Calculated properties

Compound & Space group & Theory & Remark & Result \\
\hline
copper vanadium selenide & #215 & DFT-r2SCAN & - & mean Bader basin volume (Cu) 14.5 Å³; mean Bader basin volume (V) 10.1 Å³; mean Bader basin volume (Se) 30.1 Å³ \\
SnScLa$_{2}$C & #123 & DFT-r2SCAN & metallic, and in good metals electrons carry most of the heat & bulk over shear modulus 1.57; longitudinal sound speed 4.82 km/s; transverse sound speed 2.83 km/s; mean sound speed 3.14 km/s; Debye temperature 318 K; minimum lattice thermal conductivity 0.67 W/(m K) \\
gadolinium scandium oxide & #74 & DFT-r2SCAN & - & mean Bader basin volume (Gd) 15.1 Å³; mean Bader basin volume (Sc) 8.0 Å³; mean Bader basin volume (O) 13.4 Å³ \\
CoRuF5 & C2/c & DFT-HSE06 & - & calculated band gap 2.64 eV \\
Pt$_{5}$IrMg$_{6}$ & #10 & DFT-r2SCAN & - & states at the Fermi level 0.23 per eV per atom \\
LiFeF6 & P42nm & r2SCAN+U & - & mean electron mass 5.70 electron masses \\
SnZn$_{5}$Sc$_{2}$ & #63 & DFT-r2SCAN & - & interband ε2 (3 eV) 15; interband ε2 (5 eV) 9.8 \\
Mg8Ga3Sn2 & Cmmm & DFT-r2SCAN & - & colour CIELAB (L*) 83; colour CIELAB (a*) 0.00; colour CIELAB (b*) -3; colour CIELAB (C*) 3 \\
Ir$_{3}$Cr$_{2}$V & #65 & DFT-r2SCAN & - & states at the Fermi level 0.62 per eV per atom \\
AgP4N7 & Pmn21 & r2SCAN shifted to the HSE06 gap & - & onset of direct absorption at 1 per μm 5.02 eV; calculated onset above band gap 0.32 eV; onset of direct absorption at 10 per μm 5.38 eV; direct absorption at 589 nm 0.00 per μm; efficiency of an ideal solar cell 0.5 μm thick by direct absorption 0.0 % \\
PbLi$_{2}$Cs$_{3}$F$_{9}$ & #164 & DFT-r2SCAN & - & energy of formation -2.78 eV per atom \\
PuS$_{2}$I$_{2}$ & #12 & r2SCAN+rVV10 & - & electron mass within layers 28 m_e; electron density of states mass 14 m_e; effective density of conduction states at 300 K 1.4e+21 per cm³; distance to the next conduction band of its spin 0.00 eV; hole mass 6.6 m_e; hole mass within layers 11 m_e \\